Calculated properties

crystal & space group & system & method & remark & result \\
\hline
MgPbS2 & P-6m2 & - & rev-vdW-DF2 & doubtful & mean density of states in a window of roughly ±0.2 eV centred on E$_F$ 0.152 states/eV per atom \\
AlBAs$_2$ & No. 164 & - & rVV10 & - & mean density of states in a window of roughly ±0.2 eV centred on E$_F$ 0.373 states/eV per atom \\
Sc3PbC & Pm-3m & -1.5% biaxial strain in the (001) plane & optB88-vdW & - & mean density of states in a window of roughly ±0.2 eV centred on E$_F$ 0.517 states/eV per atom \\
KAs$_2$ & No. 227 & - & optB88-vdW & doubtful & mean density of states in a window of roughly ±0.2 eV centred on E$_F$ 0.738 states/eV per atom \\
Hf$_2$CSi & No. 59 & under 6 GPa pressure & DFT (PBEsol) & - & mean density of states in a window of roughly ±0.2 eV centred on E$_F$ 0.242 states/eV per atom \\
LiAg2Ge & Fm-3m & on the lattice of LiPd2Ge & LDA (VWN) & - & mean density of states in a window of roughly ±0.2 eV centred on E$_F$ 0.216 states/eV per atom; average v$_F$ 11.68 10⁵ m/s \\
Co3Sn3Si & Cm & - & DFT-LDA & - & mean density of states in a window of roughly ±0.2 eV centred on E$_F$ 0.590 states/eV per atom \\
ordered PtS$_{0.5}$Te$_{0.5}$ & - & two-dimensional crystal, uniaxial Δa/a$_0$ = +1%, with a the shortest lattice vector & DFT-LDA & - & mean density of states in a window of roughly ±0.2 eV centred on E$_F$ 0.552 states/eV per atom; strain-induced change in total energy 0.366 meV/atom; uniaxial stress (tension positive) 0.426 N/m \\
ReWSe$_4$ & No. 8 & +1.6% biaxial strain in (100), no Poisson relaxation & PBE+D3(BJ) & - & mean density of states in a window of roughly ±0.2 eV centred on E$_F$ 0.422 states/eV per atom; strain-induced change in total energy 5.852 meV/atom; average in-plane stress (tensile positive) 2.785 GPa \\
Al$_2$PtTi & No. 26 & - & DFT-LDA & - & mean density of states in a window of roughly ±0.2 eV centred on E$_F$ 0.757 states/eV per atom \\
rock-salt YSe & - & - & DFT (PBE) & - & mean density of states in a window of roughly ±0.2 eV centred on E$_F$ 0.511 states/eV per atom; average v$_F$ 8.322 10⁵ m/s \\
InGa2N2Sb & Imm2 & - & r2SCAN+D4 & - & mean density of states in a window of roughly ±0.2 eV centred on E$_F$ 0.171 states/eV per atom \\
BaZn & Pm-3m & - & DFT (PBEsol) & - & mean density of states in a window of roughly ±0.2 eV centred on E$_F$ 0.732 states/eV per atom; average v$_F$ 6.358 10⁵ m/s \\
NiPt3Ge2Si2 & Pm & - & DFT (PBE) & - & mean density of states in a window of roughly ±0.2 eV centred on E$_F$ 0.303 states/eV per atom \\
CuRh & No. 156 & - & DFT (PBE) & - & mean density of states in a window of roughly ±0.2 eV centred on E$_F$ 1.048 states/eV per atom; average v$_F$ 3.396 10⁵ m/s \\
D022 Al$_3$Ta & - & -2% strain applied along the [110] axis & DFT-LDA & - & mean density of states in a window of roughly ±0.2 eV centred on E$_F$ 0.143 states/eV per atom; strain-induced change in total energy 6.489 meV/atom; applied uniaxial stress (σ > 0 for tension) -7.146 GPa \\